First-principles data

- neutral Ga atom interacting with a neutral Kr atom in vacuum, lowest-energy state found, with respect to the isolated atoms: scalar-relativistic ωB97M-V (remark: not checked against measurements) interatomic potential energy U(r) at r = 3.25 Å -0.002 eV
- surface reaction N₂H₄(ads) + Cl(ads) → NH₂NH(ads) + HCl(ads) on Rh(111) bearing 4.0 preadsorbed Cl per nm², simulation cell of 1.01 nm² in the surface plane: r2SCAN+rVV10//rev-vdW-DF2 (remark: not checked against measurements; an adsorbed state may be short-lived; the slab's lower magnetic state isn't used) reaction energy with each species adsorbed separately 1.15 eV
- Ga₂O₃ (amorphous), Ga atom (bonded to 4 O; 3.74 Å from the defect) at an O vacancy (charge 0; the missing O was bonded to 3 Ga; nearest metals Ga at 1.3 Å, Ga at 1.7 Å, Ga at 2.4 Å, Ga at 3.3 Å and Ga at 3.7 Å): HSE06 on r2SCAN geometries (remark: such values missed their lab check; a learned potential made the glass; the sign means little, as η is near 1) C_Q(⁷¹Ga) -21.8 MHz
- HI* + O* -> OH* + I* step on the Mo(111) slab: r2SCAN+rVV10//rev-vdW-DF2 (remark: the same calculation in rev-vdW-DF2 missed its lab check) Ea relative to separately adsorbed reactants 0.41 eV
- gas-phase protolysis Pt(MeCp)(CH3)3 + HCOOH → Pt(HCOO)(CH3)3 + MeCpH, MeCpH: 1-methylcyclopentadiene: transition-state theory with Eckart tunneling on ωB97M-V//ωB97X-D3(BJ) (remark: this method missed its lab check on rates) high-pressure-limit log₁₀(reaction efficiency per collision) at 100 °C -16.5, high-pressure-limit log₁₀(reaction efficiency per collision) at 200 °C -14.4, high-pressure-limit log₁₀(reaction efficiency per collision) at 300 °C -13.0, high-pressure-limit log₁₀(reaction efficiency per collision) at 400 °C -12.0
- low-density a-InGaZnO₄ model with ρ = 5.24 g·cm⁻³, O atom (bonded to 2 In and 2 Zn; 2.60 Å from the defect) at interstitial H (charge -1; as H on metal; nearest metals Ga at 1.6 Å, Zn at 2.4 Å, Zn at 2.4 Å, Zn at 2.8 Å and In at 3.0 Å): DFT-r2SCAN (remark: such values missed their lab check; a learned potential made the glass; usually not the lowest form at this charge) ¹⁷O quadrupole coupling C_Q (eQV_zz/h) 1.57 MHz, electric field gradient asymmetry parameter 0.38
- dissociation of adsorbed BHF into adsorbed BH and F on Ir(111): RPBE//rev-vdW-DF2 (remark: only an estimate, as no saddle converged) Ea from the adsorbed reactant 1.02 eV
- amorphous gallium zinc oxide (Ga:Zn = 5:1 in atomic ratio) with interstitial hydrogen, defect charge +1, hydroxyl bridging Ga and Zn via its O, with bonds of 1.85 and 2.01 Å respectively, H to next O 2.33 Å: DFT-r2SCAN (remark: a learned potential made the glass; this method's wavenumbers just missed their lab check) harmonic wavenumber of the O–H stretching mode 3717 cm⁻¹, r(O–H) 0.966 Å, H Bader charge 0.61 e
- amorphous multicomponent oxide with In, Ga and Zn cations in a mole ratio of 5:1:3, O atom (bonded to 4 In; 2.81 Å from the defect) at interstitial H (charge -1; as H on metal; nearest metals In at 1.8 Å, Ga at 2.0 Å, Ga at 2.6 Å, Zn at 2.8 Å and In at 3.4 Å): LAK on r2SCAN geometries (remark: such values missed their lab check; a learned potential made the glass; usually not the lowest form at this charge) ¹⁷O quadrupole coupling C_Q (eQV_zz/h) -2.33 MHz
- gas-phase ion-pair formation e⁻ + Ni(NMe2)2 → Ni(NMe2)⁺ + NMe2⁻ + e⁻: B2GP-PLYP-D3(BJ)//ωB97X-D3(BJ) (remark: not checked against measurements; a ground state's spin is unsure) 0 K thermochemical threshold energy 8.71 eV
- a-TiO₂ with an OH site density of 4.1 sites/nm², reaction O-H* + HfCl4 → O-HfCl3* + HCl at a full inhibitor layer of ethanol (bound by EtOH + OH* → C2H5O* + H2O; 4.1 per nm²), less one molecule per cell,, lateral cell area: 1.46 nm²: ωB97M-V//r2SCAN+rVV10 (remark: not checked against measurements; from a constrained structure, not a true saddle; one patch of a glass that a learned potential made; the products lie above the transition state) transition-state energy referenced to the reactants at infinite separation -1.20 eV, transition-state energy difference between the inhibited and uninhibited surfaces (inhibited − uninhibited, each at its best site) 0.24 eV
- bare Ru(0001) surface, reaction HfCp(NMe2)3 → C11H22HfN3* + H* (by C-H scission; HfCp(NMe2)3 = (cyclopentadienyl)tris(dimethylamido)hafnium) at a full inhibitor layer of ethanethiol (bound by EtSH → C2H5S* + ½ H2; 6.3 per nm²), less one molecule per cell,, lateral cell area: 1.57 nm²: rev-vdW-DF2//r2SCAN+rVV10 (remark: not checked against measurements; an unconfirmed saddle; the inhibitors move aside, over an unknown barrier) transition-state energy referenced to the reactants at infinite separation 1.49 eV, activation energy Ea referenced to the adsorbed state 2.09 eV, transition-state energy difference between the inhibited and uninhibited surfaces (inhibited − uninhibited, each at its best site) 3.82 eV
- wurtzite BeO with Mg on 25% of the cation sites, stress-free, one quasi-random Be36Mg12O48 cell, single domain: r2SCAN+rVV10 (remark: not checked against measurements) C11 334 GPa, C12 130 GPa, C13 118 GPa, C33 314 GPa, C44 107 GPa
- polar orthorhombic (Pca21) ZrO2 with Y on 12.5% of the cation sites and Nb on 12.5% of the cation sites, stress-free, one quasi-random Zr24Y4Nb4O64 cell, uniform polarization reversal through the tetragonal structure: r2SCAN+rVV10 transition-state volume per cation 34.34 Å^3, computed energy gap (at the transition state) 3.65 eV
- amorphous indium-gallium oxide (1:5 In:Ga), O atom (bonded to 3 Ga at 1.88 to 1.95 Å) (the higher in coupling of 2 such), defect-free, melt-quenched sample 2: DFT-r2SCAN (remark: such values missed their lab check; a learned potential made the glass) ¹⁷O quadrupole coupling C_Q (eQV_zz/h) 4.63 MHz, electric field gradient asymmetry parameter 0.13
- reaction [Hf(OH)₄(H₂O)₂] + NH₃ ⇌ [Hf(NH₃)(OH)₄(H₂O)] + H₂O in aqueous solution: ωB97M-V/SMD//B3LYP-D4 with no outer waters (remark: not checked against measurements, and ωB97M-V/SMD's mean absolute error on binding constants is 8.1 log units) log_10 K (25 °C) 2.9, standard Gibbs free energy of reaction at 25 °C -16.6 kJ/mol
- Cu in Fm-3m, W-F pair (W on Cu's site and F on Cu's site), 108-site supercell, 4.59 Å apart, on lattice sites 4.37 Å apart, sharing no host neighbours: DFT-r2SCAN minimum F-Cu distance 2.22 Å, off-center displacement of F 0.39 Å
- amorphous multicomponent oxide with In, Ga and Zn cations in a mole ratio of 4:2:3, Zn atom (bonded to 4 O at 1.90 to 2.04 Å), defect-free, melt-quenched sample 5: LAK on r2SCAN geometries (remark: such values missed their lab check; a learned potential made the glass) ⁶⁷Zn quadrupole coupling constant (C_Q) 23.4 MHz
- gas-phase reaction Zn(nBu)Cl → ZnCl + nBu: PBE0-D3(BJ) (remark: the same calculation in ωB97M-V missed its lab check) enthalpy of bond dissociation at 298 K 281.1 kJ/mol, reaction entropy at 298 K and 1 bar 170 J/(mol K)
- amorphous SiO2 with 4.1 OH per nm², C atom (in C2H6NSn; bonded to 3 H and N; one of 2 alike) of the adsorbed product of the step O-H* + (O)2Sn(NMe2)2* → (O)3Sn(NMe2)* + HNMe2 (earlier: Sn(NMe2)4 binds at O-H and loses NMe2 as HNMe2, then the grafted group loses NMe2 as HNMe2 to another O-H), coverage 0.69 per nm²: r2SCAN on r2SCAN+rVV10 geometries (remark: one small patch, and a learned potential made the glass; the surface is metastable, as it has a lower form; the product may have lower forms) Bader effective charge of carbon in the ground state 0.36 e, net Bader charge of the core-ionized carbon atom, core-hole charge included -0.78 e, change in adsorbate Bader electron population from the ground state to the core-hole state (overestimates electron transfer) 0.16, initial-state C 1s CLS range over like atoms (max − min) 0.19 eV
- Si2ON2 in Cmc21, P on O's site: DFT-HSE06 (remark: not checked against measurements) E_ZPL (electron capture, initial charge 0) 3.63 eV, Franck-Condon shift dFC for capture of an electron by a center of charge 0 0.88 eV, mean phonon energy ħω for electron capture at q = 0 76 meV, Huang–Rhys factor (lower bound) for electron capture in the 0 charge state 11.6, classical barrier for nonradiative electron capture in the 0 charge state 2.14 eV, emission maximum assuming radiative electron capture by a center of charge 0 2.75 eV
- gaseous ZrF4(NH3)⁻, doublet, anion of: amminetetrafluorozirconium: ωB97X-D3(BJ) (remark: the ion is at best metastable) shortest distance from the central zirconium atom to a ligand fluorine atom 1.981 Å, maximum centre-to-ligand Zr–F distance 2.027 Å, d(Zr–N) 2.443 Å, smallest F–Zr–F bond angle 94 deg, θ_max(F–Zr–F) 160 deg, smallest angle between Zr–F and Zr–N bonds at the same Zr atom 73 deg
- amorphous gallium-zinc oxide (1:2 Ga:Zn), O atom (neighbours Ga at 1.83 Å (which has 4 O), Ga at 1.94 Å (5 O), Zn at 2.05 Å (5 O); H at 2.29 Å; 2.29 Å from the defect) at interstitial H (charge 0; as H on metal; nearest metals Zn at 1.7 Å, Ga at 1.9 Å, Ga at 2.7 Å, Zn at 2.9 Å and Ga at 2.9 Å): DFT-r2SCAN (remark: a learned potential made the glass; the structure isn't a minimum in HSE06; this form is never the stable one in HSE06) one-third of the trace of the ¹⁷O hyperfine tensor -29.6 MHz, smallest-magnitude principal value of the ¹⁷O hyperfine tensor -9.2 MHz, principal ¹⁷O hyperfine coupling constant of intermediate magnitude -9.4 MHz, ¹⁷O hyperfine principal value (largest in magnitude) -70.3 MHz
- neutral Mn atom interacting with a neutral Pb atom in vacuum, b = 0 trajectory on the lowest electronic state found, as a function of relative translational energy: scalar-relativistic PBE0 (remark: not checked against measurements) internuclear separation at closest approach for E = 300 eV 0.896 Å, internuclear separation at closest approach for E = 1000 eV 0.659 Å, internuclear separation at closest approach for E = 3000 eV 0.4774 Å